First-principles data

[r2SCAN+rVV10] manganese silver selenide MnAg3Se4 (I-42m, tetragonal): magnetic moment per atom = 0.26 μ_B/atom